Simulation summary

With r²SCAN+rVV10, we obtain for the reaction P-O + CH3OH → P-OCH3 + H-O of one molecule with one P-O bond in phosphosilicate glass (PSG) with P:Si = 1:8 (Si32P4O74 model) (at one 1.59 Å bond picked for a low transition state, with the attacked P bonded to 4 O, and the leaving O to 1 P and 1 Si at an angle of 136° to the bond, before the molecule comes) (remark: the glass is a bond-switching model) an attacked-P Bader charge of 3.76 e and a net atomic charge of the leaving O from Bader analysis of -1.60 e.
With r²SCAN+rVV10, we obtain for the reaction P-O + HCl → P-Cl + H-O of one molecule with one P-O bond in BPSG (Si28B6P4O75 model, Si:B:P = 14:3:2) (one 1.56 Å P–O bond chosen for a low transition state, attacked P bonded to 4 O, leaving O bonded to 1 P and 1 Si at 134° to the bond, at the transition state) (remark: the glass is a bond-switching model; other bonds change too; the highest of 2 saddles) an attacked-P Bader charge of 3.54 e, a net atomic charge of the leaving O from Bader analysis of -1.51 e, a partial charge (Bader) on the molecule's Cl of -0.57 e and a QTAIM charge of the transferred H atom of 0.68 e.